First-principles data

Calculations on trigonal Gd<sub>2</sub>CN<sub>2</sub>O<sub>2</sub> (P-3m1) ((0001) biaxial strain, ε<sub>∥</sub> = +1.5%, ε<sub>⊥</sub> = 0) with PBEsol+SOC yield a net magnetic moment μ of 1.99 μB/atom.

With DFT-HSE06, we obtain for orthorhombic GaMn<sub>3</sub> (Pmm2) a net magnetic moment μ of 3.10 μB/atom. When GaMn3 (D0_22, I4/mmm) is measured, the saturation moment per atom is 0.1 μB.

Calculations on tetragonal Al<sub>5</sub>CoMn<sub>4</sub> (P4/mmm) ((001) in-plane biaxial strain of +0.5%) with DFT-r2SCAN yield a net magnetic moment μ of 1.05 μB/atom.

With DFT-HSE06, we obtain for triclinic MnSe<sub>5</sub>F (P1) a net magnetic moment μ of 0.71 μB/atom.